First-principles data

formula & case & theory & remark & result \\
\hline
aniline adsorbed on hydroxylated MgO(111), with 13.1 bridging OH per nm² & molecularly adsorbed at 1.09 per nm² & RPBE-D3//r²SCAN+rVV10 & not checked against measurements & adsorption energy (negative if bound) -0.73 eV \\
ferroelectric orthorhombic HfO2 & Ta substitutional on Hf paired with a Sc substitutional on Hf (Ta_Hf–Sc_Hf), charge -1, spin 1/2, about C1 symmetry, nucleus: Hf with 7 O at 2.04 to 2.25 Å, 3.51 Å from the atom with the most spin & DD-PBE0 on HSE06 geometries & hardly checked against measurements for such a metal; the electron may be partly the host's own; the isotropic part lacks core polarization & isotropic ¹⁷⁷Hf hyperfine coupling a 9.28 MHz; axial ¹⁷⁷Hf hyperfine coupling b (A∥ = a + 2b) -0.29 MHz \\